DFT results

- MnIn2SeS3 [P1], at 600 K: r2SCAN+rVV10 lattice thermal conductivity κ$_L$ of an individual 100 nm crystallite along the a axis 1.4 W/mK, κ$_L$ along b in a single 100 nm grain 1.4 W/mK, grain-interior phonon thermal conductivity parallel to c at 100 nm grain size 1.9 W/mK
- trigonal Au$_7$P$_{10}$I [No. 162], at T = 600 K: r²SCAN lattice thermal conductivity κ$_L$ of an individual 100 nm crystallite along the a axis 0.98 W/mK, κ$_L$ along b in a single 100 nm grain 0.98 W/mK, grain-interior phonon thermal conductivity parallel to c at 100 nm grain size 1.7 W/mK
- monoclinic Fe$_6$O$_7$F$_5$ [No. 5], at T = 300 K: r2SCAN+U lattice thermal conductivity κ$_L$ of an individual 100 nm crystallite along the a axis 3.9 W/mK, κ$_L$ along b in a single 100 nm grain 5.3 W/mK, grain-interior phonon thermal conductivity parallel to c at 100 nm grain size 3.2 W/mK
- rhombohedral CoAuS$_2$ [No. 166], at T = 600 K: r²SCAN lattice thermal conductivity κ$_L$ of an individual 100 nm crystallite along the a axis 11 W/mK, κ$_L$ along b in a single 100 nm grain 11 W/mK, grain-interior phonon thermal conductivity parallel to c at 100 nm grain size 6.3 W/mK
- monoclinic MgPSe$_2$S [No. 12], at T = 300 K: r2SCAN+rVV10 lattice thermal conductivity κ$_L$ of an individual 100 nm crystallite along the a axis 4.5 W/mK, κ$_L$ along b in a single 100 nm grain 4.1 W/mK, grain-interior phonon thermal conductivity parallel to c at 100 nm grain size 1.0 W/mK
- monoclinic Mg$_3$MoN$_4$ [No. 12], at T = 600 K: r²SCAN lattice thermal conductivity κ$_L$ of an individual 100 nm crystallite along the a axis 6.6 W/mK, κ$_L$ along b in a single 100 nm grain 4.8 W/mK, grain-interior phonon thermal conductivity parallel to c at 100 nm grain size 5.0 W/mK
- monoclinic RbMnF$_4$ [No. 14], at T = 300 K: r2SCAN+U lattice thermal conductivity κ$_L$ of an individual 100 nm crystallite along the a axis 0.69 W/mK, κ$_L$ along b in a single 100 nm grain 1.1 W/mK, grain-interior phonon thermal conductivity parallel to c at 100 nm grain size 1.2 W/mK
- calcite-type nickelous carbonate, at T = 300 K: r2SCAN+U lattice thermal conductivity κ$_L$ of an individual 100 nm crystallite along the a axis 10 W/mK, κ$_L$ along b in a single 100 nm grain 10 W/mK, grain-interior phonon thermal conductivity parallel to c at 100 nm grain size 9.8 W/mK